[r2SCAN meta-GGA] tetragonal Cu-Au compound Cu₈Au [#139]: density = 10.70 g/cm^3, E_hull (compound itself excluded from the hull) = 10 meV per atom, atomization energy per atom = 3.85 eV per atom, DOS(E_F) = 0.29 per eV per atom
[r2SCAN meta-GGA] Hf3ZnO [Cmcm]: formation energy per atom = -1.23 eV per atom
[r2SCAN meta-GGA] Hf14ZrOsO32 [P1]: mean atomic volume = 11.5 Å^3/atom
[r2SCAN meta-GGA] orthorhombic Sr₂SnSe₄ (strontium tin selenide) [#40]: formation energy per atom = -1.54 eV per atom
[r2SCAN meta-GGA] monoclinic InAl₃N₄ (indium aluminum nitride) [#8]: formation energy per atom = -1.16 eV per atom
[r2SCAN meta-GGA] rhombohedral Ti₂Ta₂C₃ (titanium tantalum carbide) [#166], (101̄7)-oriented surface, slab: large: adsorption energy E_ads of H at the r2SCAN level = -1.49 eV, adsorption energy E_ads of Cl at the r2SCAN level = -2.78 eV, hydrogen adsorption energy minus chlorine adsorption energy with the r2SCAN meta-GGA functional = 1.29 eV
[r2SCAN meta-GGA] orthorhombic Mg-Pd-Bi compound Mg₅Pd₆Bi [#65]: computed band-gap energy = 0.00 eV
[r2SCAN meta-GGA] (110)-oriented cubic Y-Ni-Cd compound Y₁₂Ni₆Cd surface [#204]: r2SCAN molecular adsorption energy of CH₄ = -0.19 eV
[r2SCAN0] triclinic MnGa₇Rh₈F₄₈ (manganese gallium rhodium fluoride) [#2]: density = 5.11 g/cm^3, E_hull (compound itself excluded from the hull) = 15 meV per atom
[r2SCAN meta-GGA] hexagonal CrNb₄S₈ (chromium niobium sulfide) [#194]: formation energy per atom = -1.31 eV per atom
[r2SCAN meta-GGA] hexagonal MgPdSi (magnesium palladium silicide) [#194], (112̄4)-oriented surface (remark: perhaps lowered by a distortion): surface formation energy = 0.83 J m-2
[r2SCAN+rVV10] orthorhombic YCoGe (yttrium cobalt germanide) [#62]: surface energy for the energetically favored orientation and termination = 1.33 J m-2
[r2SCAN+rVV10] triclinic C₆H₄O₄N₂ [#2]: formation energy per atom = -0.48 eV per atom
[r2SCAN+rVV10] CuAu-type BiLi: computed band-gap energy = 0.00 eV; vs experiment: band gap = 0 eV (α, L1_0, a metal, no gap)
[the study of a defect in DD-RSH-CAM (with r2SCAN+rVV10's lattice and size correction)] Sn3F8 [P21/c], interstitial H: defect acceptor level above the VBM (DD-RSH-CAM) = 3.63 eV, deepest defect level from the nearest band edge (DD-RSH-CAM) = 2.80 eV, depth of the hydrogen interstitial donor level below the conduction band edge, from DD-RSH-CAM = 2.80 eV, formation energy of interstitial H⁺ with the Fermi level at the valence band maximum (DD-RSH-CAM, H₂ gas reference) = -1.92 eV
[r2SCAN+D4] Ag2HfBr6 [R-3]: density = 5.57 g/cm^3, E_hull (compound itself excluded from the hull) = 3 meV per atom
[HSE06 hybrid DFT] thortveitite-type calcium pyroarsenate: computed smallest valence-to-conduction band separation at the same k-point = 5.71 eV
[r2SCAN meta-GGA] monoclinic CuSn₂Sb₃ (copper tin antimonide) [#9], (100)-oriented surface: surface formation energy = 0.49 J m-2
[r2SCAN meta-GGA] ScHf4NbSi4 [Pm]: magnetization M = 0.00 Bohr magnetons per atom
[r2SCAN meta-GGA] Ta5VC6 [C2/m]: magnetization M = 0.00 Bohr magnetons per atom
[HSE06 hybrid DFT] monoclinic Ba₂Cu₂ZrSe₅ (barium copper zirconium selenide) [#12]: computed band-gap energy = 0.70 eV
[the study of doping limits (r2SCAN+rVV10, against HSE06's band edges)] orthorhombic InSiAs [#44]: n-type Fermi-level pinning position below the conduction band edge = 0.06 eV
[r2SCAN+rVV10] Ca3P2 [C2/m]: rigidity modulus = 24 GPa, elastic modulus (E) = 60 GPa
[r2SCAN meta-GGA] tetragonal CaGaP (calcium gallium phosphide) [#129]: density = 3.33 g/cm^3, E_hull (compound itself excluded from the hull) = 122 meV per atom, atomization energy per atom = 3.60 eV per atom, DOS(E_F) = 0.19 per eV per atom